First-principles data

Sr4HgSi (Pmn21, No. 31) by r²SCAN → highest magnetic moment on any atom 0.20 Bohr magnetons, magnetic polarization J 0.00 T, abs(P(E_F)) 0.00 %, FM stabilisation energy against the most favourable competing order -40 meV per magnetic atom
yttrium arsenide (P63/mmc, No. 194), (20-21)-oriented surface by r²SCAN → surface energy γ 1.09 J m-2
Rb3ReO5 (P21/c, No. 14) by r²SCAN → calculated band gap 3.19 eV
wurtzite lithium fluoride by HSEsol → ΔE_f -3.07 eV per atom; vs observed: LiF (rock-salt, Fm-3m): formation enthalpy = -146.3 kcal/mol
ScGaAs2 (Cmc21, No. 36) by r²SCAN → ΔE_f -0.77 eV per atom
CoNi3Be4 (Im-3m, No. 229) by phonons alone in r²SCAN, at 300 K → electron mean free path λ at 300 K (r2SCAN) 43.8 nm
Sc4N3 (Pm-3m, No. 221) by r²SCAN → atomic volume 13.0 Å^3/atom
rubidium germanium iodide (Pna21, No. 33) by r²SCAN+rVV10, at 0 K, by one route → spontaneous polarisation 10.5 μC/cm²